DFT results

With r²SCAN, we obtain for monoclinic MgZn₂V₂O₈ (C2/m) a shear sound speed (polycrystalline) of 3.611 km s⁻¹ and a θD from elastic constants of 540.5 K.

With HSEsol, we obtain for the (11-20) surface of Pb2SnSTe2 (P-3m1) (4.4 Å film) a calculated band-gap energy of 1.6 eV.

Calculations on the (001) facet of orthorhombic ordered W₀.₂Mo₀.₈Ge₂ (Fmmm) (11.7 Å slab) with HSEsol yield an E_vac − EF of 4.3 eV.

With optB88-vdW, we obtain for the (112̄0) facet of hexagonal CoNi₂InSb (P6̄m2) (4.1 Å slab) an E_vac − EF of 4.3 eV.

With PBEsol+U, we obtain for sulfur-site arsenic (site 7 of 7) in rhombohedral MgZn₆S₇ (R3m) (1 of 21 replaced) (remark: doubtful) a calculated energy separation between the highest filled and lowest empty states of 0.000 eV.

With HSE06, we obtain for orthorhombic In₂BiTe (Cmcm) a calculated band-gap energy of 0.0 eV.

Calculations on antimony-site phosphorus (site 3 of 4) in orthorhombic In₅GaSb₆ (Pmm2) (1 of 12 replaced) with SCAN+rVV10 yield a calculated energy separation between the highest filled and lowest empty states of 0.000 eV.

With HSE06, we obtain for tin-site bismuth in trigonal BaGaSnH (P3m1) (1 of 9 replaced) (remark: doubtful) a substitutional energy of 0.5 eV.